DFT results

H/Ru(0001) (1 ML, fcc hollow), Al atom (bonded to C and 2 Cl, and to Ru of the surface) of intact adsorbed AlMeCl2, coverage 0.99 per nm² by r2SCAN+rVV10 -> d(Al–C) 1.94 Å, d(Al–Cl) 2.14 Å, length of the Al-Ru bond to the substrate 3.00 Å, vertical position with respect to the top non-H surface atom prior to adsorption 3.1 Å